monoclinic Ga2O3, Li_i–Zn_Ga pair, q = +1, S = 1/2, 4-fold coordinated Ga site with a mean O–Ga distance of 1.84 Å, approximate C1 symmetry; r2SCAN on HSE06 geometries; net unpaired spin on all gallium atoms combined -0.02 electrons; net unpaired spin on all lithium atoms combined 0.00 electrons; net unpaired spin on all oxygen atoms combined 1.02 electrons; net unpaired spin on all zinc atoms combined 0.01 electrons